Computed values

Compound  Space group  Method  Result
MgRh2Zn2  P4/mbm  r2SCAN meta-GGA  Re εr at 633 nm wavelength -3.5; imaginary part of the relative permittivity at 633 nm 17
BaCd2O3  Pmmn  r2SCAN shifted to the HSE06 gap  index of refraction for a-polarized light (589 nm) 2.22; real part of the refractive index for E ∥ b at 589 nm 2.23; refractive index along the c axis at 589 nm 2.18
Cs2SrPbSb2  Ibam  r2SCAN+rVV10  Sb 5s-band center vs. VBM (occupied states) -8.49 eV; 5p orbital population per Sb atom (occupied states) 4.3; Sb 5p-band center vs. VBM (occupied states) -1.67 eV
CaGeIrO5  C2/c  r2SCAN meta-GGA  unsigned on-site spin magnetic moment (Ir, w/ SOC) 0.11 Bohr magnetons
Sc5Rh4Ag  P4/mmm  r2SCAN meta-GGA  g(EF) 0.38 per eV per atom
HfCuAl  Imma  r2SCAN meta-GGA  5d orbital population per Hf atom (occupied states) 3.2; DOS-weighted average of E − EF over occupied Hf 5d states -1.92 eV; 3d orbital population per Cu atom (occupied states) 9.7; DOS-weighted average of E − EF over occupied Cu 3d states -3.52 eV; 3p orbital population per Al atom (occupied states) 2.6; DOS-weighted average of E − EF over occupied Al 3p states -3.39 eV
Sc6As2P3Se  C2/m  r2SCAN meta-GGA  ωp 3.36 eV; root-mean-square Fermi velocity 6.90 ×10⁵ m/s; ρ·λ 31.0 ×10⁻¹⁶ Ω m²; ωp,min 2.97 eV; largest principal plasma frequency 3.63 eV; resistivity × MFP along the best axis 27.1 ×10⁻¹⁶ Ω m²
CaMg(HAsO4)2·2H2O  P-1  HSE06 hybrid DFT  calculated minimum vertical gap between the valence and conduction bands 6.22 eV; calculated energy gap including spin-orbit interaction 6.16 eV
TiGeTe  P4/nmm  r2SCAN+rVV10  σ_abs/V for a small spherical nanoparticle in water at λ = 400–700 nm 10 μm²/μm³; σ_abs/V for a small spherical nanoparticle in water at λ = 700–1350 nm 5.2 μm²/μm³
K4CaUSi4O14  P-4n2  r2SCAN meta-GGA  EFG tensor eigenvalue Vzz for Ca 2.11 ×10²¹ V/m²; (Vxx − Vyy)/Vzz at the Ca site 0.00; Ca NQCC (absolute value) 2.08 MHz; highest-frequency Ca NQR line 0.446 MHz; EFG tensor eigenvalue Vzz for U 81.4 ×10²¹ V/m²; (Vxx − Vyy)/Vzz at the U site 0.00
SrO  P63/mmc  r2SCAN meta-GGA  avg. Bader charge (Sr) 1.52 e; avg. Bader charge (O) -1.52 e
MoRu6Al5  Immm  r2SCAN meta-GGA  ωp 3.69 eV; root-mean-square Fermi velocity 4.36 ×10⁵ m/s; ρ·λ 17.4 ×10⁻¹⁶ Ω m²; ωp,min 2.77 eV; largest principal plasma frequency 4.18 eV; resistivity × MFP along the best axis 13.8 ×10⁻¹⁶ Ω m²
RuPdPt2  P4/mmm  r2SCAN meta-GGA  ωp 6.54 eV; root-mean-square Fermi velocity 4.39 ×10⁵ m/s; ρ·λ 5.79 ×10⁻¹⁶ Ω m²; ωp,min 5.61 eV; largest principal plasma frequency 6.96 eV; resistivity × MFP along the best axis 5.01 ×10⁻¹⁶ Ω m²
Sc5AlSn3  P63/mcm  r2SCAN meta-GGA  avg. Bader charge (Sc) 1.36 e; avg. Bader charge (Al) -1.02 e; avg. Bader charge (Sn) -1.93 e
Na5TlSn3  P21/c  r2SCAN meta-GGA  conduction-band effective mass 23° off the bc-plane normal 0.21 mₑ; electron effective mass along the b axis 0.51 mₑ; effective mass of electrons at an angle of 4° to [10−1] 0.71 mₑ
LaNiAu2  Cmcm  r2SCAN meta-GGA  E_f -0.62 eV/atom